Computed values

The (101) surface of GdCuSb2 [P4/nmm] was studied in r2SCAN, where its vacuum work function equals 4.51 eV.
As measured, Nb3B4 (Immm) has a work function of 3.88 eV (extrapolated to 0 K from linear high-temperature dependence). Within r2SCAN, a (015)-oriented surface of niobium boride (Nb3B4) [Immm] is found to have a vacuum work function of 4.49 eV.